Crystal; Case; Functional; Remark; Result
reduced-density amorphous InGaZnO4 (ρ = 5.24 g cm⁻³); Ga atom (bonded to 4 O at 1.82 to 1.90 Å), quenched sample no. 7, free of defects; LAK on r2SCAN geometries; "such values missed their lab check; a learned potential made the glass"; ⁷¹Ga QCC (C_Q) 19.9 MHz
amorphous GaZnO_x (Ga/Zn = 5/1); "Ga atom (neighbours O at 1.85, 1.86, 1.91 and 1.92 Å; nearest metal Ga at 3.18 Å; 2.85 Å from the defect) at an O vacancy (charge +2; the missing O was bonded to 2 Ga and 1 Zn; nearest metals Ga at 2.0 Å, Zn at 2.4 Å, Ga at 2.9 Å, Ga at 3.0 Å and Ga at 3.1 Å)"; r²SCAN; "such values missed their lab check; a learned potential made the glass; includes a lasting rearrangement of the glass"; "⁷¹Ga QCC (C_Q) 27.9 MHz; asymmetry parameter of the nuclear quadrupole interaction 0.16"
amorphous In-Ga-Zn-O (In:Ga:Zn = 2:1:1); Ga atom (bonded to 4 O at 1.81 to 1.92 Å) (the higher in coupling of 2 such), quenched sample no. 5, free of defects; r2SCAN with semicore states; "such values missed their lab check; a learned potential made the glass"; ⁷¹Ga QCC (C_Q) 15.3 MHz
amorphous In-Ga oxide (In:Ga = 1:1); "Ga atom (bonded to 5 O; to 4 O without the defect; 3.61 Å from the defect) at interstitial H (charge -1; as H on metal; nearest metals In at 1.7 Å, In at 2.0 Å, Ga at 3.2 Å, Ga at 3.5 Å and In at 3.5 Å)"; HSE06 on r2SCAN geometries; "such values missed their lab check; a learned potential made the glass; usually not the lowest form at this charge; includes a lasting rearrangement of the glass"; ⁷¹Ga QCC (C_Q) -18.1 MHz
amorphous Ga2O3; "Ga atom (bonded to 4 O; 2.54 Å from the defect) at interstitial H (charge -1; as H on metal; nearest metals Ga at 1.6 Å, Ga at 2.5 Å, Ga at 2.6 Å, Ga at 2.8 Å and Ga at 3.7 Å)"; HSE06 on r2SCAN geometries; "such values missed their lab check; a learned potential made the glass; usually not the lowest form at this charge; includes a lasting rearrangement of the glass"; ⁷¹Ga QCC (C_Q) 20.9 MHz
amorphous In-Ga-Zn-O (In:Ga:Zn = 4:2:3); Ga atom (bonded to 4 O at 1.82 to 1.90 Å), quenched sample no. 4, free of defects; LAK on r2SCAN geometries; "such values missed their lab check; a learned potential made the glass"; ⁷¹Ga QCC (C_Q) 17.1 MHz
amorphous In-Ga-Zn oxide (In:Ga:Zn = 1:3:2); "Ga atom (bonded to 4 O; 3.26 Å from the defect) at an O vacancy (charge 0; the missing O was bonded to 3 Ga; nearest metals Ga at 1.4 Å, Ga at 1.6 Å, Ga at 3.3 Å, Zn at 3.3 Å and Zn at 3.3 Å)"; HSE06 on r2SCAN geometries; "such values missed their lab check; a learned potential made the glass"; ⁷¹Ga QCC (C_Q) -10.3 MHz
amorphous In-Ga-Zn-O (In:Ga:Zn = 1:1:2); "Ga atom (bonded to 4 O; 1.94 Å from the defect) at an O vacancy (charge +2; the missing O was bonded to 2 Ga and 1 Zn; nearest metals Ga at 1.7 Å, Zn at 1.9 Å, Ga at 1.9 Å, Zn at 3.3 Å and In at 3.3 Å)"; r²SCAN; "such values missed their lab check; a learned potential made the glass; the structure isn't a minimum in HSE06; includes a lasting rearrangement of the glass"; "⁷¹Ga QCC (C_Q) 12.3 MHz; asymmetry parameter of the nuclear quadrupole interaction 0.85"
amorphous In-Ga-Zn oxide (In:Ga:Zn = 1:4:1); Ga atom (bonded to 4 O at 1.86 to 1.90 Å) (the lower in coupling of 2 such), defect-free, quenched sample 1; LAK on r2SCAN geometries; "such values missed their lab check; a learned potential made the glass"; ⁷¹Ga QCC (C_Q) -9.3 MHz
amorphous In-Ga-Zn oxide (In:Ga:Zn = 1:2:1); "Ga atom (bonded to 4 O; 3.38 Å from the defect) at interstitial H (charge +1; as a hydroxyl; nearest metals Zn at 2.4 Å, Zn at 2.5 Å, Zn at 2.7 Å, Ga at 3.1 Å and Ga at 3.1 Å)"; LAK on r2SCAN geometries; "such values missed their lab check; a learned potential made the glass"; ⁷¹Ga QCC (C_Q) 18.7 MHz
amorphous In-Ga-Zn-O (In:Ga:Zn = 1:3:6); "Ga atom (neighbours O at 1.85, 1.88 and 1.96 Å; H at 1.55 Å; nearest metal Zn at 2.75 Å; 1.55 Å from the defect) at an O vacancy holding two H (charge 0; as two H on metals; the missing O was bonded to 1 Ga and 3 Zn; nearest metals Zn at 2.0 Å, Zn at 2.1 Å, Ga at 2.6 Å, Zn at 2.8 Å and Zn at 3.3 Å)"; r²SCAN; "such values missed their lab check; a learned potential made the glass"; "⁷¹Ga QCC (C_Q) 30.8 MHz; asymmetry parameter of the nuclear quadrupole interaction 0.83"
amorphous InGaO_x (In/Ga = 1/2); Ga atom (bonded to 5 O at 1.88 to 2.07 Å), quenched sample no. 1, free of defects; LAK on r2SCAN geometries; "such values missed their lab check; a learned potential made the glass"; ⁷¹Ga QCC (C_Q) 23.8 MHz
amorphous InGaO_x (In/Ga = 1/5); "Ga atom (neighbours O at 1.80, 1.93, 2.11 and 2.23 Å; H at 1.56 Å; nearest metal Ga at 2.89 Å; 1.56 Å from the defect) at interstitial H (charge -1; as H on metal; nearest metals Ga at 1.6 Å, Ga at 2.0 Å, Ga at 2.4 Å, In at 3.1 Å and Ga at 3.2 Å)"; HSE06 on r2SCAN geometries; "such values missed their lab check; a learned potential made the glass; usually not the lowest form at this charge"; "⁷¹Ga QCC (C_Q) -35.1 MHz; asymmetry parameter of the nuclear quadrupole interaction 0.86"
amorphous In-Ga-Zn-O (In:Ga:Zn = 2:3:1); "Ga atom (bonded to 5 O; 3.50 Å from the defect) (the higher in coupling of 2 such) at an O vacancy (charge 0; the missing O was bonded to 1 In and 2 Ga; nearest metals Ga at 1.5 Å, Ga at 1.5 Å, In at 2.3 Å, Ga at 2.7 Å and Ga at 3.5 Å)"; HSE06 on r2SCAN geometries; "such values missed their lab check; a learned potential made the glass"; ⁷¹Ga QCC (C_Q) -11.6 MHz
amorphous Ga-Zn oxide (Ga:Zn = 2:1); "Ga atom (bonded to 5 O; to 4 O without the defect; 3.67 Å from the defect) at an O vacancy (charge +2; the missing O was bonded to 3 Ga; nearest metals Ga at 2.2 Å, Ga at 2.2 Å, Ga at 2.8 Å, Ga at 3.3 Å and Zn at 3.4 Å)"; HSE06 on r2SCAN geometries; "such values missed their lab check; a learned potential made the glass; includes a lasting rearrangement of the glass; the sign means little, as η is near 1"; ⁷¹Ga QCC (C_Q) -21.0 MHz
amorphous Ga-Zn oxide (Ga:Zn = 1:1); Ga atom (bonded to 5 O at 1.85 to 1.97 Å), defect-free, quenched sample 2; HSE06 on r2SCAN geometries; "such values missed their lab check; a learned potential made the glass"; ⁷¹Ga QCC (C_Q) 24.2 MHz